First-principles data

gaseous GeF (name: fluorogermylidyne radical) was studied in ωB97M-V//ωB97X-D3(BJ) (remark: not checked against measurements), where its vertical ionization energy equals 7.52 eV, its IP_ad equals 7.43 eV, its EA_vert equals 0.81 eV, its EA_adiab equals 0.90 eV and its VDE (anion) equals 0.98 eV.
Within r2SCAN-D4//ωB97X-D3(BJ), gaseous SnCl2(OMe) (name: dichloro(methoxo)tin) (remark: not checked against measurements) is found to have a vertical ionization energy of 9.08 eV, an IP_ad of 8.42 eV, an EA_vert of 2.80 eV, an EA_adiab of 3.65 eV and a VDE (anion) of 4.14 eV.
gaseous NbO(OMe)2 (name: dimethoxooxoniobium) was studied in B2GP-PLYP-D3(BJ)//ωB97X-D3(BJ) (remark: not checked against measurements), where its vertical ionization energy equals 7.24 eV, its IP_ad equals 6.96 eV, its EA_vert equals 0.67 eV, its EA_adiab equals 0.82 eV and its VDE (anion) equals 0.87 eV.
Within ωB97M-V//ωB97X-D3(BJ), gaseous MoO2(acac)2 (name: bis(acetylacetonato)dioxomolybdenum) (remark: not checked against measurements) is found to have a vertical ionization energy of 8.81 eV, an IP_ad of 8.11 eV, an EA_vert of 0.60 eV, an EA_adiab of 1.36 eV and a VDE (anion) of 1.99 eV.
gaseous Ru(CO)2(CNMe) (name: dicarbonyl(methyl isocyanide)ruthenium) was studied in ωB97M-V//ωB97X-D3(BJ) (remark: not checked against measurements), where its vertical ionization energy equals 6.44 eV, its EA_vert equals 0.61 eV, its EA_adiab equals 0.98 eV and its VDE (anion) equals 1.72 eV.
Within r2SCAN-D4//ωB97X-D3(BJ), gaseous TeH(SiH3) (name: hydrido(silyl)tellurium) (remark: not checked against measurements) is found to have a vertical ionization energy of 8.65 eV, an IP_ad of 8.47 eV, an EA_adiab of 0.26 eV and a VDE (anion) of 1.44 eV.
Within B2GP-PLYP-D3(BJ)//ωB97X-D3(BJ), gaseous HfCl3(NEtMe) (name: trichloro(ethylmethylamido)hafnium) (remark: not checked against measurements) is found to have a vertical ionization energy of 9.08 eV, an IP_ad of 8.49 eV, an EA_adiab of 0.49 eV and a VDE (anion) of 1.51 eV.
Within B2GP-PLYP-D3(BJ)//ωB97X-D3(BJ), gaseous PdCp(OH) (name: (cyclopentadienyl)(hydroxo)palladium) (remark: not checked against measurements; a ground state's spin is unsure) is found to have a vertical ionization energy of 7.35 eV, an IP_ad of 7.12 eV, an EA_vert of 1.35 eV and an EA_adiab of 1.87 eV.
gaseous Bi(OtBu) (name: (tert-butoxo)bismuth) was studied in ωB97M-V//ωB97X-D3(BJ) (remark: not checked against measurements), where its vertical ionization energy equals 7.38 eV, its IP_ad equals 7.32 eV, its EA_vert equals 1.09 eV, its EA_adiab equals 1.31 eV and its VDE (anion) equals 1.32 eV.
Within PBE0-D3(BJ)//ωB97X-D3(BJ), gaseous Rh(O2CH)3 (name: tris(formato)rhodium) (remark: not checked against measurements) is found to have a vertical ionization energy of 9.54 eV, an IP_ad of 9.40 eV, an EA_vert of 0.80 eV, an EA_adiab of 2.44 eV and a VDE (anion) of 4.00 eV.
Within ωB97M-V//ωB97X-D3(BJ), gaseous IrF2Cl2 (name: dichlorodifluoroiridium) (remark: not checked against measurements; spin-contaminated) is found to have a vertical ionization energy of 11.43 eV.
gaseous nBuOH (name: 1-butanol) was studied in r2SCAN-D4//ωB97X-D3(BJ) (remark: this method's mean absolute error is over its lab check's limit), where its vertical ionization energy equals 9.78 eV.
Within B2GP-PLYP-D3(BJ)//ωB97X-D3(BJ), gaseous SiH2FCl (name: chlorofluorosilane) is found to have a vertical ionization energy of 12.03 eV and an IP_ad of 11.56 eV.
Within B2GP-PLYP-D3(BJ)//ωB97X-D3(BJ), gaseous Ru(MeCp)H (name: hydrido(methylcyclopentadienyl)ruthenium) (remark: not checked against measurements) is found to have a vertical ionization energy of 7.32 eV, an IP_ad of 7.00 eV and an EA_vert of 0.38 eV.
Within ωB97M-V//ωB97X-D3(BJ), gaseous W(PF3)3 (name: tris(trifluorophosphine)tungsten) (remark: not checked against measurements) is found to have a vertical ionization energy of 8.54 eV, an IP_ad of 7.97 eV, an EA_vert of 2.00 eV, an EA_adiab of 2.20 eV and a VDE (anion) of 2.36 eV.
gaseous MoFCl4 (name: tetrachlorofluoromolybdenum) was studied in ωB97M-V//ωB97X-D3(BJ) (remark: not checked against measurements; unsure, as CCSD(T) disagrees), where its vertical ionization energy equals 9.82 eV.
Within CCSD(T)//ωB97X-D3(BJ), gaseous Ir(N2) (name: (dinitrogen)iridium) (remark: not checked against measurements) is found to have a vertical ionization energy of 8.35 eV, an IP_ad of 8.30 eV and an EA_vert of 1.23 eV.
Within PBE0-D3(BJ)//ωB97X-D3(BJ), gaseous CaH2 (name: calcium dihydride) (remark: not checked against measurements) is found to have a vertical ionization energy of 7.77 eV, an adiabatic ionisation potential (AIP) for forming the rearranged cation of 5.89 eV, an EA_vert of 0.31 eV, an EA_adiab of 0.73 eV and a VDE (anion) of 0.83 eV.
Within PBE0-D3(BJ)//ωB97X-D3(BJ), gaseous AlMe(iPr) (name: isopropyl(methyl)aluminium) (remark: not checked against measurements) is found to have a vertical ionization energy of 6.84 eV, an EA_vert of 0.55 eV, an EA_adiab of 0.85 eV and a VDE (anion) of 1.07 eV.
gaseous MoOS2 (name: oxodisulfidomolybdenum) was studied in B2GP-PLYP-D3(BJ)//ωB97X-D3(BJ) (remark: not checked against measurements; spin-contaminated), where its vertical ionization energy equals 9.62 eV.
Within ωB97M-V//ωB97X-D3(BJ), gaseous Rh(O2CH)2 (name: bis(formato)rhodium) (remark: not checked against measurements) is found to have a vertical ionization energy of 9.58 eV, an EA_vert of 1.83 eV, an EA_adiab of 2.01 eV and a VDE (anion) of 2.21 eV.
Within r2SCAN-D4//ωB97X-D3(BJ), gaseous Sb(SH)3 (name: tris(sulfanyl)antimony) (remark: not checked against measurements) is found to have a vertical ionization energy of 8.78 eV, an IP_ad of 8.49 eV, an EA_vert of 0.17 eV, an EA_adiab of 1.27 eV and a VDE (anion) of 2.57 eV.
Within CCSD(T)//ωB97X-D3(BJ), gaseous WH5 (name: tungsten pentahydride) (remark: not checked against measurements) is found to have a vertical ionization energy of 8.72 eV, an adiabatic ionisation potential (AIP) for forming the rearranged cation of 8.54 eV, an EA_vert of 0.96 eV, an EA_adiab of 1.41 eV and a VDE (anion) of 2.65 eV.
gaseous Ru(MeCp)(NH2) (name: amido(methylcyclopentadienyl)ruthenium) was studied in ωB97M-V//ωB97X-D3(BJ) (remark: not checked against measurements), where its vertical ionization energy equals 7.00 eV, its IP_ad equals 6.82 eV, its EA_adiab equals 0.19 eV and its VDE (anion) equals 0.30 eV.
Within B2GP-PLYP-D3(BJ)//ωB97X-D3(BJ), gaseous TeMe(vinyl) (name: methyl(vinyl)tellurium) (remark: not checked against measurements) is found to have a vertical ionization energy of 7.72 eV and an IP_ad of 7.66 eV.
gaseous SiCl3(OSiMe3) (name: trichloro(trimethylsiloxy)silane) was studied in PBE0-D3(BJ)//ωB97X-D3(BJ) (remark: not checked against measurements), where its vertical ionization energy equals 10.22 eV, its IP_ad equals 9.45 eV, its EA_adiab equals 0.43 eV and its VDE (anion) equals 2.70 eV.
gaseous TeMe (name: methyltellurium) was studied in r2SCAN-D4//ωB97X-D3(BJ) (remark: not checked against measurements), where its vertical ionization energy equals 8.30 eV, its IP_ad equals 8.31 eV, its EA_vert equals 1.58 eV, its EA_adiab equals 1.61 eV and its VDE (anion) equals 1.63 eV.
gaseous W(CO)5 (name: pentacarbonyltungsten) was studied in r2SCAN-D4//ωB97X-D3(BJ) (remark: not checked against measurements), where its vertical ionization energy equals 8.53 eV, its IP_ad equals 8.53 eV, its EA_vert equals 2.07 eV, its EA_adiab equals 2.39 eV and its VDE (anion) equals 2.43 eV.
gaseous AlH2(iPr) (name: dihydrido(isopropyl)aluminium) was studied in ωB97M-V//ωB97X-D3(BJ), where its vertical ionization energy equals 9.37 eV and its IP_ad equals 8.38 eV.
Within ωB97M-V//ωB97X-D3(BJ), gaseous Mg(O2CH)2 (name: bis(formato)magnesium) (remark: not checked against measurements) is found to have a vertical ionization energy of 11.65 eV and an adiabatic ionisation potential (AIP) for forming the rearranged cation of 10.47 eV.
gaseous SiH3(OSiMe3) (name: (trimethylsiloxy)silane) was studied in PBE0-D3(BJ)//ωB97X-D3(BJ) (remark: not checked against measurements), where its vertical ionization energy equals 9.86 eV and its IP_ad equals 9.18 eV.
Within r2SCAN-D4//ωB97X-D3(BJ), gaseous Hf(SiH3)(OMe)3 (name: trimethoxo(silyl)hafnium) (remark: not checked against measurements) is found to have a vertical ionization energy of 8.38 eV and an IP_ad of 7.70 eV.